Simulation summary

| formula | symmetry | method | result |
|---|---|---|---|
| Na2Np2HfS6 (sodium neptunium hafnium sulfide) | C2/m, #12 | r2SCAN meta-GGA | effective density of states for holes at T = 300 K 5.1e+19 cm⁻³; E(VB) − E(VB−1) in the spin channel of the valence-band maximum 0.00 eV; energy spacing ΔE between the α- and β-spin valence-band tops 2.02 eV |
| C6H10O3 | P-1, #2 | r2SCAN+rVV10 | conduction-band density-of-states effective mass 7.2 m_0; Nc at 300 K 4.8e+20 cm⁻³; splitting between the lowest and second-lowest conduction bands 0.07 eV; mh* 3.1 m_0; valence band DOS mass 3.6 m_0; effective density of states for holes at T = 300 K 1.7e+20 cm⁻³ |
| Ag3NiBr8 (silver nickel bromide) | C2/m, #12 | r2SCAN+U+rVV10 | principal component of the electric field gradient at the nickel site 4.59 ×10²¹ V/m²; EFG asymmetry parameter η at the Ni site 0.08; modulus of the nickel nuclear quadrupole coupling e²Qq/h 18.0 MHz; max. NQR freq. (Ni) 9.00 MHz |
| LaY2AlO (lanthanum yttrium aluminum oxide) | P4/mmm, #123 | r2SCAN meta-GGA | ωp 3.95 eV; RMS Fermi velocity 4.79 ×10⁵ m/s; ρλ 15.2 ×10⁻¹⁶ Ω m² |
| intermetallic CaRh2Sn2 | I4/mmm, #139 | r2SCAN meta-GGA | Bader partial charge averaged over Ca sites 1.45 e; Bader partial charge averaged over Rh sites -0.76 e; Bader partial charge averaged over Sn sites 0.03 e |
| Sr2RhPdH6 | I4/mmm | r2SCAN meta-GGA | ρλ figure of merit along the worst transport axis 46.1 ×10⁻¹⁶ Ω m² |
| TlPu(CO3)2 | C2/c, #15 | r2SCAN+U | E_f -2.1 eV atom⁻¹ |
| BaPdZnGe2 | I-4m2 | r2SCAN meta-GGA | CIELAB lightness 75; CIELAB a* 0.00; CIELAB b* -3; chroma C* 3 |